Simulation summary

At the SCAN+rVV10 level, TaMo$_{3}$C$_{2}$N$_{2}$ (P-6m2, No. 187) shows a density of states within about 0.4 eV of the Fermi level of 0.246 states/eV per atom.
According to DFT (LDA), In substituting for Al (next to 3 Ag and 9 Al) in AgCuAl2 (P3m1) (1 in 18) has a density of states within about 0.4 eV of the Fermi level of 0.302 states/eV per atom.
According to DFT (PBEsol), a neutral titanium vacancy defect (Vac$_{Ti}$) in HfTi$_{4}$C$_{5}$ (I4/m, No. 87) (calculated in a cell of 40 atoms) has a density of states within about 0.4 eV of the Fermi level of 0.238 states/eV per atom.
At the DFT (PBEsol) level, a neutral Ti-on-Pd antisite (site 1 of 4) in Mg2TiPd9 (P4/mmm) (48-atom cell) shows a density of states within about 0.4 eV of the Fermi level of 0.749 states/eV per atom.